According to hybrid DFT (HSE06), a Sc atom occupying a Hf lattice site adjacent to a Mg atom occupying a Hf lattice site in m-hafnium oxide (charge 0, spin 1/2, about C1 symmetry, nucleus: O with 1 O at 1.33 Å, 1 Sc at 2.28 Å, 1 Hf at 2.30 Å and 1 Mg at 2.44 Å, with the most spin) has an isotropic ¹⁷O hyperfine coupling a of -45.4 MHz, an axial ¹⁷O hyperfine coupling b (A∥ = a + 2b) of -78.3 MHz, a net spin on the atom (in its Voronoi cell) of 0.435 electrons, a net s spin on the atom (in its PAW sphere) of 0.008 electrons and a net p spin on the atom (in its PAW sphere) of 0.368 electrons.